Calculations on monoclinic Cd3Hg2S3Se2(100) in C2 (9.4 Å thick layer) with DFT-LDA yield a VBM depth below vacuum of 5.91 eV. With PET-OMat-S (machine-learned potential), we obtain for cubic BaNiSn in P213 a Hill-averaged shear modulus GH of 13.20 GPa, an isotropic Young's modulus in the Voigt–Reuss–Hill (VRH) scheme of 35.95 GPa, a C11 of 61.16 GPa, a C12 of 34.53 GPa, a C44 of 13.12 GPa and a ν_VRH of 0.362.